DFT results

Crystal	Symmetry	Case	Method	Remark	Result
UNi₂Al₃	P6/mmm, #191	-	rMS-RPBEl	not the ground state	D(E) averaged from about 0.2 eV below to about 0.2 eV above EF 1.090 states/eV per atom; spin polarization near EF 60.28 %; max. atomic spin moment ms 1.839 μ_B
NbNi	Pmma, #51	+2.4% uniaxial strain along [001], other dimensions held	DFT (PBEsol)	-	D(E) averaged from about 0.2 eV below to about 0.2 eV above EF 1.081 states/eV per atom; average Fermi velocity 2.974 10⁵ m/s; strain energy per atom 6.522 meV per atom; uniaxial tensile stress (negative in compression) 6.754 GPa
Pd₂Zn₃	P-3m1, #164	+1% biaxial strain in the (0001) plane	TM	-	D(E) averaged from about 0.2 eV below to about 0.2 eV above EF 0.372 states/eV per atom; strain energy per atom 0.957 meV per atom; average of the two in-plane principal stresses (tension taken as positive) 1.891 GPa
TaNb₂Si₂	P4/mbm, #127	+1.6% biaxial strain in the (110) plane	TM	-	D(E) averaged from about 0.2 eV below to about 0.2 eV above EF 0.613 states/eV per atom
Zr3VMoC5	Cm	-	HSE06 hybrid DFT	-	D(E) averaged from about 0.2 eV below to about 0.2 eV above EF 0.237 states/eV per atom
SrPtSn₃	I4mm, #107	on the lattice of SrPtGe3	r2SCAN meta-GGA	-	D(E) averaged from about 0.2 eV below to about 0.2 eV above EF 0.257 states/eV per atom
V8CrW	C2/m	-	r2SCAN meta-GGA	-	D(E) averaged from about 0.2 eV below to about 0.2 eV above EF 1.342 states/eV per atom
Cd₄SSe₂Te	I-4m2, #119	-	r2SCAN meta-GGA	-	D(E) averaged from about 0.2 eV below to about 0.2 eV above EF 0.204 states/eV per atom
TiMn₂Se₆	P-3m1, #164	-	mBEEF	-	D(E) averaged from about 0.2 eV below to about 0.2 eV above EF 0.266 states/eV per atom; spin polarization near EF 61.18 %; max. atomic spin moment ms 3.358 μ_B
ScPtAu₂	P4/mmm, #123	on the lattice of ScPtPd2	r2SCAN-L	-	D(E) averaged from about 0.2 eV below to about 0.2 eV above EF 0.819 states/eV per atom; average Fermi velocity 3.031 10⁵ m/s
Fe₄Al	I4/m, #87	-	r2SCAN-L	-	D(E) averaged from about 0.2 eV below to about 0.2 eV above EF 0.557 states/eV per atom; spin polarization near EF -17.62 %; max. atomic spin moment ms 2.339 μ_B
La₂GaAl₂Ge	P-6m2, #187	-	DFT (PBEsol)	-	D(E) averaged from about 0.2 eV below to about 0.2 eV above EF 0.436 states/eV per atom
SrCuAsF	P4/nmm	-	TM	-	D(E) averaged from about 0.2 eV below to about 0.2 eV above EF 0.375 states/eV per atom
TiNi₄Al₅	P4/mmm, #123	-	optB88-vdW	-	D(E) averaged from about 0.2 eV below to about 0.2 eV above EF 0.494 states/eV per atom
CoPdSi₄	R-3m, #166	-	DFT-LDA	-	D(E) averaged from about 0.2 eV below to about 0.2 eV above EF 0.185 states/eV per atom
WCo₂	Fd-3m, #227	-	DFT (PBEsol)	-	D(E) averaged from about 0.2 eV below to about 0.2 eV above EF 1.623 states/eV per atom; spin polarization near EF -8.02 %; shear modulus (VRH average) 162.6 GPa; Young's modulus (Voigt–Reuss–Hill average) 417.1 GPa; elastic stiffness c11 498.6 GPa; elastic stiffness c12 229.7 GPa
Mg₄Co₂NiZn	R-3m, #166	-	mBEEF	-	D(E) averaged from about 0.2 eV below to about 0.2 eV above EF 0.465 states/eV per atom; spin polarization near EF -34.10 %; max. atomic spin moment ms 1.669 μ_B
WAs₂	Cmc2₁, #36	-1.5% uniaxial strain along [001], other dimensions held	rSCAN	-	D(E) averaged from about 0.2 eV below to about 0.2 eV above EF 0.181 states/eV per atom
GaCdBi₂	Fm-3m, #225	-	AM05	doubtful	D(E) averaged from about 0.2 eV below to about 0.2 eV above EF 0.472 states/eV per atom; average Fermi velocity 9.920 10⁵ m/s
CrMnPt₆	P4/mmm, #123	+1% biaxial strain in the (110) plane	r2SCAN meta-GGA	-	D(E) averaged from about 0.2 eV below to about 0.2 eV above EF 1.101 states/eV per atom; spin polarization near EF 41.65 %; max. atomic spin moment ms 4.093 μ_B; average of the two in-plane principal stresses (tension taken as positive) 3.654 GPa
In₂Al₃N₄P	I-4m2, #119	on the lattice of Ga2Al3N4P	r2SCAN meta-GGA	-	D(E) averaged from about 0.2 eV below to about 0.2 eV above EF 0.031 states/eV per atom
CaLaFe₄Si₄	P4/mmm, #123	-	DFT (PBEsol)	-	D(E) averaged from about 0.2 eV below to about 0.2 eV above EF 0.822 states/eV per atom; shear modulus (VRH average) 72.78 GPa; Young's modulus (Voigt–Reuss–Hill average) 181.5 GPa; elastic stiffness c11 234.2 GPa; elastic stiffness c12 79.03 GPa; elastic stiffness c13 78.91 GPa
WCo₇	Fm-3m, #225	+1% biaxial strain in the (001) plane	v2-sregTM	-	D(E) averaged from about 0.2 eV below to about 0.2 eV above EF 0.833 states/eV per atom; spin polarization near EF -70.70 %; max. atomic spin moment ms 2.027 μ_B
Ga₂Al₂N₃P	R3m, #160	+0.5% biaxial strain in the (0001) plane	SG4	-	D(E) averaged from about 0.2 eV below to about 0.2 eV above EF 0.091 states/eV per atom